Crystal; Case; Functional; Remark; Number of gauche bonds in the tails [per cell]; Mean number of bonds to the surface [per molecule]; Mean bond length from the molecule's O to the surface's Hf [Å]
bare monoclinic HfO2(-111); ordered monolayer of the phosphonic acid C11H26NO3P (R-PO(OH)2 → RPO3H* + H*, R = 11-aminoundecyl, H* on a surface anion), 4.58 molecules per nm², 2 per cell; rev-vdW-DF2; a proton has passed between the heads, so the equation gives their average form; 0; 1.5; 2.16